{"formula": "Nb2Ru5Ta", "sg": "#55", "case": "substitutional Ti on the Ta site, 1 out of 4", "xc": "PBEsol", "ΔE_sub [eV]": -0.52}
{"formula": "Al3InN2P2", "sg": "#6", "case": "substitutional Sn on the In site, 1 out of 4", "xc": "LDA", "remark": "doubtful: it includes the strain energy of another functional's geometry", "ΔE_sub [eV]": 0.91}
{"formula": "RaBiO2I", "sg": "C2/c", "case": "S substituting for O, 1 in 12", "xc": "optB86b-vdW", "remark": "doubtful: it includes the strain energy of another functional's geometry", "ΔE_sub [eV]": 2.68}
{"formula": "Au4Ga3Sb3", "sg": "#156", "case": "substitutional In on the Au site (site 3 of 4), 1 out of 12", "xc": "HSE06", "ΔE_sub [eV]": 0.81}
{"formula": "Mo2P3", "sg": "P-6m2", "case": "As substituting for P (6-fold site), 1 in 21", "xc": "MACE-MPA-0 (machine-learned potential)", "ΔE_sub [eV]": 0.83}
{"formula": "BaFeNiP2", "sg": "#44", "case": "substitutional K on the Ba site, 1 out of 6", "xc": "PET-OMat-S (machine-learned potential)", "remark": "doubtful: the cell isn't fully relaxed", "ΔE_sub [eV]": 1.24}
{"formula": "CaIn5Pd", "sg": "#123", "case": "substitutional Mg on the In site (11-fold site), 1 out of 20", "xc": "PET-OMat-S (machine-learned potential)", "ΔE_sub [eV]": -0.18}
{"formula": "γ-indium monoselenide", "case": "substitutional Ir on the In site (site 2 of 2), 1 out of 14", "xc": "HSE06", "remark": "doubtful: it includes the strain energy of another functional's geometry", "ΔE_sub [eV]": 2.76}
{"formula": "NbRh", "sg": "#10", "case": "substitutional Au on the Rh site (site 2 of 2), 1 out of 12", "xc": "r2SCAN+SOC", "ΔE_sub [eV]": 0.35}
{"formula": "Al5NiTi", "sg": "#123", "case": "substitutional Zn on the Ni site, 1 out of 4", "xc": "PBEsol", "remark": "doubtful", "ΔE_sub [eV]": 2.48}
{"formula": "Ge7Ta10", "sg": "#162", "case": "substitutional In on the Ge site (6-fold site), 1 out of 14", "xc": "MACE-MPA-0 (machine-learned potential)", "ΔE_sub [eV]": 2.44}
{"formula": "Ga2In3PSb4", "sg": "#44", "case": "substitutional As on the Sb site (site 1 of 4), 1 out of 12", "xc": "WC", "remark": "doubtful: it includes the strain energy of another functional's geometry", "ΔE_sub [eV]": -0.23}
{"formula": "calcium tin oxide", "sg": "#148", "case": "substitutional K on the Ca site, 1 out of 6", "xc": "r2SCAN+D3(BJ)", "remark": "doubtful: it includes the strain energy of another functional's geometry", "ΔE_sub [eV]": 5.74}
{"formula": "orpiment (diarsenic trisulfide)", "case": "substitutional Bi on the As site (site 2 of 2), 1 out of 16", "xc": "rVV10", "ΔE_sub [eV]": -0.24}
{"formula": "As2In7Sb5", "sg": "#1", "case": "substitutional Ga on the In site (site 1 of 7), 1 out of 14", "xc": "HSE06", "ΔE_sub [eV]": -0.05}
{"formula": "MgO2Zn", "sg": "#65", "case": "substitutional N on the O site (site 3 of 4), 1 out of 12", "xc": "r2SCAN+D3(BJ)", "ΔE_sub [eV]": 5.04}
{"formula": "hexagonal yttrium disilicide", "case": "substitutional As on the Si site, 1 out of 24", "xc": "PET-MAD-S 1.6 (machine-learned potential)", "ΔE_sub [eV]": 0.02}
{"formula": "AgGaLa4", "sg": "#124", "case": "substitutional Ca on the La site, 1 out of 16", "xc": "r2SCAN+SOC", "ΔE_sub [eV]": 0.09}
{"formula": "Ga8P2As3Sb3", "sg": "Pm", "case": "Sn substituting for Ga (site 1 of 8), 1 in 16", "xc": "r²SCAN", "ΔE_sub [eV]": 1.27}
{"formula": "diiron boride", "sg": "#140", "case": "substitutional Ru on the Fe site, 1 out of 16", "xc": "PBEsol", "ΔE_sub [eV]": 0.58}
{"formula": "Zr6C5", "sg": "C2/m", "case": "N substituting for C (site 1 of 3), 1 in 15", "xc": "r2SCAN+SOC", "remark": "doubtful: it includes the strain energy of another functional's geometry", "ΔE_sub [eV]": -1.99}
{"formula": "Al5As5In2Sb2", "sg": "#8", "case": "substitutional Sn on the In site (site 2 of 2), 1 out of 6", "xc": "OFR2", "remark": "doubtful: it includes the strain energy of another functional's geometry", "ΔE_sub [eV]": 1.17}
{"formula": "Bi2Ni3Se2", "sg": "#12", "case": "substitutional Al on the Ni site (site 1 of 3), 1 out of 12", "xc": "r²SCAN", "ΔE_sub [eV]": 0.51}
{"formula": "GaIr3La2", "sg": "#166", "case": "substitutional Ni on the Ir site, 1 out of 12", "xc": "r²SCAN", "ΔE_sub [eV]": 0.75}